According to GGA-PBEsol, orthorhombic TaWGe4(100) [Cmmm] (9.4 Å slab) has a mean nearest-neighbor separation of 2.624 Å, a slab thickness d between the centres of the outermost atoms of 7.373 Å and a smallest interatomic separation of 2.544 Å.
At the GGA-PBEsol level, the (11-20) surface of Zn2SSe [P3m1] (3.9 Å film) shows a mean nearest-neighbor separation of 2.274 Å, a slab thickness d between the centres of the outermost atoms of 2.477 Å and a smallest interatomic separation of 2.239 Å.
At the GGA-PBEsol level, monoclinic Na2CuF4(010) [P2_1/c] (4.6 Å slab) shows a mean nearest-neighbor separation of 1.993 Å, a slab thickness d between the centres of the outermost atoms of 2.787 Å and a smallest interatomic separation of 1.885 Å.
According to PBE+D3(BJ), a 2D slab of monoclinic SnSSe [Cm] (1-layer-thick film) has a mean nearest-neighbor separation of 2.623 Å, an out-of-plane distance between the outermost atoms of 3.253 Å, an a of 3.743 Å and a b of 19.40 Å.